Simulation summary

Task: estimate the r2SCAN result for tetragonal PbGaNaO4 in I-4.
Answer: hole effective mass (harmonic mean over directions) 1.134 m₀

Q: What does PBEsol give for trigonal HgMgTe2 in P3m1 (remark: doubtful: the gap is so narrow that the bands may be inverted)?
A: The hole effective mass (harmonic mean over directions) is 0.114 m₀.

Q: What does r2SCAN give for monoclinic MoNa2O2S2 in C2/c (remark: doubtful)?
A: The hole effective mass (harmonic mean over directions) is 1.642 m₀.

Task: estimate the PBEsol result for Sr2HfS4 in I4/mmm.
Answer: hole effective mass (harmonic mean over directions) 0.749 m₀, VRH shear modulus G 32.05 GPa, modulus of elasticity (Hill average) 82.80 GPa, C11 141.9 GPa and C12 23.26 GPa

Task: estimate the r2SCAN result for trigonal Pb2SnSSe2 in P-3m1 (remark: doubtful: the gap is so narrow that the bands may be inverted).
Answer: hole effective mass (harmonic mean over directions) 0.101 m₀

Q: What does r2SCAN give for tetragonal TaTiVO6 in P42nm (remark: doubtful)?
A: The hole effective mass (harmonic mean over directions) is 2.130 m₀.

Q: What does r2SCAN+rVV10 give for CsIF in I4/mmm?
A: The hole effective mass (harmonic mean over directions) is 1.589 m₀.

Task: estimate the TASK result for orthorhombic Rb2TeS2 in Cmc21.
Answer: hole effective mass (harmonic mean over directions) 2.062 m₀

Task: estimate the PBEsol result for orthorhombic AuCs4Br3 in Cmmm.
Answer: hole effective mass (harmonic mean over directions) 1.699 m₀, VRH shear modulus G 5.43 GPa, modulus of elasticity (Hill average) 14.12 GPa, ν_VRH 0.301 and polycrystalline longitudinal sound velocity 2.096 km/s

Q: What does WC give for tetragonal BaSr4S5 in I4/mmm?
A: The hole effective mass (harmonic mean over directions) is 0.491 m₀.

Task: estimate the PBEsol result for tetragonal PbZrHf2O8 in I-4 (remark: doubtful: two programs disagree under PBEsol).
Answer: hole effective mass (harmonic mean over directions) 1.809 m₀

Task: estimate the r2SCAN result for trigonal PbH2CdO2Cl2 in P3m1.
Answer: hole effective mass (harmonic mean over directions) 1.674 m₀

Q: What does r2SCAN give for orthorhombic Ga4S4TeSe in Imm2 (remark: doubtful)?
A: The hole effective mass (harmonic mean over directions) is 2.073 m₀.

Task: estimate the PBEsol result for tetragonal Cd4MgTe5 in I-4m2.
Answer: hole effective mass (harmonic mean over directions) 0.197 m₀, VRH shear modulus G 13.47 GPa, modulus of elasticity (Hill average) 36.36 GPa, C11 62.74 GPa and C12 24.35 GPa

Task: estimate the PBEsol+D3(BJ) result for tetragonal GaLi2F5 in P4/mmm (remark: doubtful).
Answer: hole effective mass (harmonic mean over directions) 2.595 m₀

Q: What does PBEsol give for MgZn3Se4 in P-4m2?
A: The hole effective mass (harmonic mean over directions) is 0.285 m₀, the VRH shear modulus G is 23.75 GPa, the modulus of elasticity (Hill average) is 62.94 GPa, the C11 is 100.1 GPa and the C12 is 29.48 GPa.

Task: estimate the LDA result for trigonal V4IBr7 in P3m1 (remark: not the ground state).
Answer: hole effective mass (harmonic mean over directions) 2.660 m₀ and maximum local spin moment 2.932 μB

Task: estimate the PBEsol result for monoclinic Ta2YLaO8 in P2.
Answer: hole effective mass (harmonic mean over directions) 2.039 m₀, VRH shear modulus G 67.34 GPa, modulus of elasticity (Hill average) 175.6 GPa, ν_VRH 0.304 and polycrystalline longitudinal sound velocity 5.555 km/s

Task: estimate the r2SCAN+D4+SOC result for monoclinic Zn2MgHgSeTe3 in Pm.
Answer: hole effective mass (harmonic mean over directions) 0.179 m₀ and mixing energy relative to HgZn3SeTe3 and HgMg3SeTe3 in the Amm2 structure 17.49 meV per atom

Task: estimate the rVV10 result for monoclinic GaAlTe2 in Cm.
Answer: hole effective mass (harmonic mean over directions) 0.374 m₀, VRH shear modulus G 13.99 GPa, modulus of elasticity (Hill average) 35.32 GPa, largest normal-mode wavenumber at the simulation cell's Brillouin-zone center 357.5 cm⁻¹, mixing energy relative to GaTe and AlTe in the C2/m structure -10.81 meV per atom and ν_VRH 0.262

Task: estimate the LDA result for cubic Pt3NiTi4Ge4 in P-43m.
Answer: hole effective mass (harmonic mean over directions) 0.700 m₀ and mixing energy relative to TiPtGe and TiNiGe in the F-43m structure 14.52 meV per atom

Q: What does PBEsol give for rhombohedral Zn3Be2S2Se3 in R3m?
A: The hole effective mass (harmonic mean over directions) is 0.356 m₀.

Task: estimate the PBEsol result for orthorhombic GaHg2CsSe4 in I222.
Answer: hole effective mass (harmonic mean over directions) 1.261 m₀, VRH shear modulus G 8.98 GPa, modulus of elasticity (Hill average) 22.84 GPa, ν_VRH 0.272, polycrystalline longitudinal sound velocity 2.170 km/s and transverse acoustic velocity vT in polycrystalline form 1.214 km/s

Q: What does PBEsol give for Ca2SnPb3Te6 in C2 (remark: doubtful: it relaxed to a cell whose proportions differ from the given one's by over 8%)?
A: The hole effective mass (harmonic mean over directions) is 0.130 m₀, the VRH shear modulus G is 24.68 GPa, the modulus of elasticity (Hill average) is 62.29 GPa, the largest normal-mode wavenumber at the simulation cell's Brillouin-zone center is 170.9 cm⁻¹, the mixing energy relative to CaPb2Te3 and CaSn2Te3 in the Immm structure is 0.863 meV per atom and the ν_VRH is 0.262.

Task: estimate the r2SCAN+D4 result for triclinic In3ZnAsS4 in P1.
Answer: hole effective mass (harmonic mean over directions) 0.441 m₀

Task: estimate the r2SCAN result for tetragonal Na4K2Rb2SeS3 in I4mm (remark: doubtful).
Answer: hole effective mass (harmonic mean over directions) 1.484 m₀

Q: What does HSE06 give for orthorhombic Sn2Cs2Br5I in Amm2?
A: The hole effective mass (harmonic mean over directions) is 0.126 m₀.

Task: estimate the r2SCAN+D3(BJ)-ATM result for orthorhombic ScLu3Se3O4 in Amm2 (remark: doubtful: the k-mesh, or the interpolation on it, may be too coarse).
Answer: hole effective mass (harmonic mean over directions) 0.100 m₀

Q: What does LDA give for orthorhombic MgGeAsP in I212121?
A: The hole effective mass (harmonic mean over directions) is 0.209 m₀ and the mixing energy relative to MgGeP2 and MgGeAs2 in the I-42d structure is 5.282 meV per atom.

Q: What does r2SCAN+SOC give for orthorhombic Li2Na4PSb in Amm2?
A: The hole effective mass (harmonic mean over directions) is 0.678 m₀.

Task: estimate the r2SCAN result for BaSrN6Cl2 in Pm (remark: doubtful).
Answer: hole effective mass (harmonic mean over directions) 7.105 m₀

Q: What does LDA (VWN) give for tetragonal ScSr2SbO6 in I4/m (remark: doubtful)?
A: The hole effective mass (harmonic mean over directions) is 1.800 m₀.